Simulation summary

Task: estimate the optB88-vdW//rev-vdW-DF2 result for the fragmentation Ta(CO)$_{4}$(a) → Ta(CO)$_{3}$(a) + CO(a) on (10$\bar{1}$1)-oriented ε-TaN with nitrogen termination (remark: the same calculation in rev-vdW-DF2 missed its lab check).
Answer: activation barrier from the adsorbed reactant 0.37 eV

Q: What does r2SCAN+rVV10 give for polar orthorhombic (Pca21) HfO$_{2}$ with Sr on 3.12% of the cation sites and compensating vacancies on 1.56% of the O sites (clamped to the polar phase's (001) plane at 0% biaxial strain, in its own lowest orientation, one quasi-random Hf31SrO63 cell)?
A: The effective coordination number of Sr is 6.3, the mean bond length of Sr is 2.434 Å, the effective coordination number of Hf is 6.7, the mean bond length of Hf is 2.128 Å, the effective coordination number of O is 3.4 and the mean bond length of O is 2.129 Å.